Calculated properties

diamond-cubic Ge, N_Ge-O_i complex, at the measured lattice, charge 0, spin 1/2, about C1 symmetry, nucleus: Ge with 4 Ge at 2.44 to 2.45 Å, 2.45 Å from the atom with the most spin
functional: PBEsol on HSE06 geometries
remark: rough, as it's sensitive to the k-mesh; the isotropic part lacks core polarization
a_iso(⁷³Ge): -0.79 MHz
⁷³Ge dipolar hyperfine constant T (A∥ = a_iso + 2T): -1.78 MHz